DFT results

Crystal  Space group  System  Method  Remark  Result
wurtzite AlN  P63mc  O on N's site next to Si on Al's site, charge +1, spin 1/2, about Cs symmetry, nucleus: Al with 4 N at 1.87 to 1.90 Å, 6.38 Å from the atom with the most spin, mean of 2 alike  HSE06  this charge is never the stable one; rough, as it's sensitive to the k-mesh; the isotropic part lacks core polarization  ²⁷Al Fermi contact coupling A_iso 5.72 MHz; axial part b of the aluminum-27 hyperfine interaction (A∥ = A_iso + 2b) -0.13 MHz
As vacancy close to the interface between Al2O3 and the cation-terminated (001) surface of In0.5Ga0.5As  -  4.9 Å into the In0.5Ga0.5As from interface 1, the upper cation-terminated (001) face of In0.5Ga0.5As against Al2O3, at a site bonded to 2 Ga + 2 In, Fermi level at the VBM of In0.5Ga0.5As, against grey As  r2SCAN  one site in one model; includes a wider rearrangement of the stack; not checked against measurements  defect formation energy in charge state +1 2.37 eV; defect formation energy in charge state -2 4.25 eV
MFM capacitor at 0 V (ferroelectric: tetragonal P4mm PbTiO3 (001), both electrodes: Ir (001))  -  16 cation planes thick, ending in TiO2 below and PbO above, fcc Ir strained to fit the film, abrupt single-domain model, polarized toward the top interface, at the interface that the polarization points toward  r²SCAN+rVV10  not checked against measurements  number of contacts from film Pb to electrode Ir, normalized by interface area 6.6 per nm²; smallest interatomic separation between film-side Pb and electrode-side Ir 2.71 Å; average Pb(film)–Ir(electrode) contact distance 2.71 Å
the reaction CF4* → CF3* + F* on Rh(100)  -  -  rev-vdW-DF2  this method missed its lab check; the program warned about an electronic state  activation energy (Ea) relative to the adsorbed reactant state 1.77 eV; saddle-point energy with respect to the gaseous reactant 1.62 eV
SiO2 on Si0.75Ge0.25(110) strained to Si  -  O dangling bond (backed by one Si) with F in place of the O (charge 0; 5.8 Å into the amorphous SiO2 from the interface; nearest its centre are F at 0.0 Å, Si at 1.6 Å and O at 2.6 Å) in a stack  PBEsol on HSE06 geometries  atoms' shifts narrowly missed their lab check; one small model of the interface  average initial-state O 1s BE shift due to the defect for 2 atoms 3.5 Å from its center 0.09 eV; defect-induced Si 2p core-level binding-energy shift without final-state effects, for an individual atom 3.5 Å from the defect centre -0.10 eV; defect-induced O 1s core-level binding-energy shift without final-state effects, for an individual atom 3.8 Å from the defect centre -0.08 eV; defect-induced O 1s core-level binding-energy shift without final-state effects, for an individual atom 4.0 Å from the defect centre 0.01 eV; defect-induced Si 2p core-level binding-energy shift without final-state effects, for an individual atom 4.0 Å from the defect centre 0.06 eV; defect-induced Si 2p core-level binding-energy shift without final-state effects, for an individual atom 4.1 Å from the defect centre 0.05 eV
HfSiO4  I41/amd  B on Si's site next to F on O's site, charge 0  r2SCAN  -  atoms-in-molecules (AIM) charge of one oxygen atom 3.4 Å from the defect's center -1.48 e; atoms-in-molecules (AIM) charge of one hafnium atom 3.4 Å from the defect's center 2.73 e; atoms-in-molecules (AIM) charge of one hafnium atom 3.8 Å from the defect's center 2.74 e; q_Bader(O) averaged over 3 atoms 3.8 Å from the defect center -1.48 e; atoms-in-molecules (AIM) charge of one oxygen atom 4.0 Å from the defect's center -1.48 e; atoms-in-molecules (AIM) charge of one oxygen atom 5.0 Å from the defect's center -1.48 e
H-terminated Ge(111) (one H per surface Ge atom)  -  etch step (*Ge)SiH2Cl + HCl(g) → *GeH + SiH2Cl2(g) (HCl breaking the last Si-Ge back bond), simulation cell of 1.25 nm²  RPBE//r²SCAN+rVV10  r2SCAN+rVV10 missed its lab check on barriers  ΔE‡ relative to the adsorbed reactants 1.60 eV; transition-state energy relative to the separated reactants 1.63 eV; reverse activation barrier with respect to the adsorbed final state 2.17 eV
amorphous In-Ga-Zn oxide (In:Ga:Zn = 1:1:2)  -  Zn atom (bonded to 4 O; 3.38 Å from the defect) at an O vacancy holding one H (charge +1; as H on metal; the missing O was bonded to 1 Ga and 2 Zn; nearest metals Ga at 1.9 Å, Zn at 1.9 Å, Zn at 2.5 Å, Ga at 3.3 Å and Zn at 3.4 Å)  r2SCAN  not checked against measurements; a learned potential made the glass; without the cell's charged background, about 0.2 eV higher per unit of positive charge; with the core hole its sign may differ  ΔEB(Zn 1s, initial state) with respect to the pristine-film Zn average 0.03 eV; initial-state Zn 1s core-level binding energy shift relative to the same atom in the defect-free structure 0.07 eV
4H-SiC  -  P–Cl complex (P_{Si}–Cl_{C}), 4H polytype, charge +2, on the C site with 4 Si at 1.89 Å and the Si site with 4 C at 1.89 to 1.90 Å, atom: P with 3 C at 1.80 to 1.81 Å and 2 Si at 2.42 to 2.44 Å, part of the defect  r2SCAN  -  P Bader charge q (ground state) 1.35 e
rutile SnO2  -  Sb–In complex (Sb_{Sn}–In_{Sn}), charge +1, spin 1/2, about Cs symmetry, nucleus: Sn with 6 O at 1.99 to 2.15 Å, 2.15 Å from the atom with the most spin  HSE06  the isotropic part lacks core polarization  tin-119 hyperfine tensor eigenvalue with the smallest absolute value 108 MHz; ¹¹⁹Sn hyperfine A-tensor eigenvalue with the second-largest absolute value 112 MHz; largest-magnitude principal value of the ¹¹⁹Sn hyperfine tensor 124 MHz
near-interface V_S, amorphous Al2O3 on 1L MoS2  -  1.5 Å into the monolayer MoS2 from interface 1, total charge +2, reaction: H in the S vacancy + H on a nearby anion → the vacancy + H2  r²SCAN+rVV10  one path at one site in one model; only H's modes are counted; not checked against measurements  forward-barrier shift from zero-point motion with hydrogen -0.040 eV; ZPE correction to Ea,fwd with D in place of H -0.028 eV; ΔE_ZPE,rev (H) -0.043 eV; ΔZPE‡_rev (D) -0.030 eV; change in reaction energy due to zero-point energy, for hydrogen 0.003 eV; reaction ZPE change, products minus reactants, with D 0.002 eV
interstitial H near the HfO2/Si(001) interface  -  0.1 Å into the amorphous HfO2 from interface 2, the lower (001) face of Si against HfO2, bonded to 1 O at charge +1, bonded to 1 H at charge -1, Fermi level at the VBM of Si, against H2 molecules  HISS  one site in one model; its depth differs with its charge; not checked against measurements  defect formation energy in charge state +1 -0.93 eV
Ru  Fm-3m  at a fixed hydrostatic pressure of −2 GPa  r2SCAN  -  lattice parameter along the a axis 3.793 Å
clean (0001)-oriented α-Al2O3 surface  -  C atom (bonded to H, O and 2 C; one of 4 alike) of intact adsorbed Ti(OiPr)4, coverage = 0.73/nm2  HSE06 ΔSCF on r²SCAN+rVV10 geometries  not checked against measurements  core-level C 1s binding-energy shift (relative to C bonded to H, O and 2 C in gaseous Ti(OiPr)4) -0.25 eV
polar orthorhombic HfO2  Pca2_1  Zr–Zr complex (Zr_{Hf}–Zr_{Hf}), charge -1, spin 1/2, about C1 symmetry, nucleus: Hf with 7 O at 2.06 to 2.23 Å, 3.51 Å from the atom with the most spin  PBEsol on HSE06 geometries  hardly checked against measurements for such a metal; the electron may be partly the host's own; the isotropic part lacks core polarization  Hf-177 isotropic HFCC 28.4 MHz; axial part (A∥ − A_iso)/2 of the ¹⁷⁷Hf hyperfine tensor -0.86 MHz
clean Ir(111) surface  -  surface Ir atom (bonded to 9 Ir, and to Mg of the adsorbate; level with the adsorbate-free surface's top heavy atom; one of 3 alike) beside reacted MgCp2 (split into C5H5Mg (on Ir) and C5H5 (on Ir)), coverage = 0.98/nm2  r²SCAN ΔSCF on r²SCAN+rVV10 geometries  its lab check passed, but had no case like this; other products may be lower  Ir 4f7/2 binding energy (referenced to the Fermi level, calibrated to one measured line) 60.30 eV; ΔEB(Ir 4f7/2) relative to the substrate line -0.51 eV; initial-state Ir 4f7/2 chemical shift referenced to the substrate signal -0.54 eV; final-state component of the Ir 4f7/2 CLS (referenced to the substrate line) 0.03 eV
amorphous indium-zinc oxide (2:1 In:Zn)  -  O atom (bonded to 3 In and 1 Zn; 3.62 Å from the defect) at interstitial H (charge -1; as a hydroxyl; nearest metals In at 2.2 Å, In at 2.5 Å, Zn at 2.5 Å, In at 2.9 Å and Zn at 3.2 Å)  LAK on r²SCAN geometries  such values missed their lab check; a learned potential made the glass; it may ionize in a larger cell; metals trap two of the electrons, and in HSE06 such forms are almost never as stable as charge +1  ¹⁷O quadrupole coupling constant (C_Q) 2.22 MHz
gas-phase dissociation Se(NHMe)(NEtMe) → Se(NEtMe) + NHMe  -  -  B2GP-PLYP-D3(BJ)//ωB97X-D3(BJ)  not checked against measurements  bond dissociation energy (BDE) at 0 K 1.95 eV
perovskite BaTiO3:Sc,F (1 Sc_Ti + 1 F_O per 8 f.u.)  -  stress-free monoclinic Cm phase, most stable ordering found, pseudocubic frame with a ≤ b ≤ c  PBEsol  the same calculation in r2SCAN+rVV10 missed its lab check; the cell is polar, so this may be a frozen ferroelectric's response  frequency of the soft mode polarized along a 156 1/cm; soft-mode frequency (E ∥ b) 156 1/cm; c-axis soft-mode frequency 151 1/cm; soft-mode share of the a-axis lattice permittivity 0.18; fractional soft-mode contribution to ε_ion along b 0.18; ratio of the soft-mode dielectric strength to the ionic permittivity along c 0.40
HfZrO4  Pc  W on Hf's site next to a vacancy of O, polar orthorhombic phase, Hf and Zr in alternate (001) planes, charge 0, spin 1, on the O site with 2 Hf and 2 Zr at a mean 2.19 Å, about C1 symmetry, nucleus: W with 6 O at 2.07 to 2.17 Å, part of the defect and with the most spin  HSE06  transition-metal guests' couplings missed their lab check; much of the isotropic part may be the PAW potential's error; the PAW potential made test molecules' isotropic parts too large; the orbital term is left out, and may be large; the isotropic part lacks core polarization; in a test radical the isotropic part was over 25% off the all-electron value  smallest-magnitude principal value of A(¹⁸³W) -140 MHz; principal ¹⁸³W hyperfine coupling constant (second largest in magnitude) -156 MHz; A(¹⁸³W) principal value (largest in magnitude) -166 MHz
amorphous phase of In-Ga-Zn-O with 5:1:6 cation stoichiometry  -  In atom (bonded to 5 O; 3.92 Å from the defect) at interstitial H (charge +1; as a hydroxyl; nearest metals Zn at 2.4 Å, Zn at 2.4 Å, In at 2.6 Å, Ga at 2.7 Å and In at 2.9 Å)  r2SCAN  such values missed their lab check, which had only other elements; a learned potential made the glass  QCC C_Q for In-115 -161 MHz; asymmetry parameter η of the electric field gradient tensor 0.70
BN  F-43m  interstitial Li, charge +1  PBEsol (partly with r²SCAN force constants) + T-matrix  not checked against measurements; the defect's scattering is probably a little low; a charged defect's resonance can depend on the cell's size  lowest phonon scattering resonance frequency (sharp or broad) from phase-shift analysis 23 THz
alpha-quartz SiO2  P3221  S on O's site next to interstitial H, charge 0, spin 1/2, about C1 symmetry, nucleus: Si with 3 O at 1.60 to 1.61 Å and 1 S at 2.09 Å, 2.64 Å from the atom with the most spin  DD-PBE0 on HSE06 geometries  this charge is never the stable one; the isotropic part lacks core polarization  isotropic HFCC of ²⁹Si -11.5 MHz; anisotropic HF interaction constant b for ²⁹Si (defined by A∥ = a + 2b) -1.42 MHz
Si(100)-(2×1), with one H on each dimer atom  -  one impact of a neutral 25 eV Xe atom, incident along the normal, on a line that passes 1.92 Å from Si 1.2 Å below the top and 0.14 Å from Si 2.5 Å below the top, slab at 0 K  r²SCAN+rVV10 on r²SCAN geometries  not checked against measurements; not converged with the k-mesh; one trajectory, not a mean  net reaction energy of the Xe impact, relaxed slab with Xe and all ejecta at rest, against the untouched slab and free projectile 12.12 eV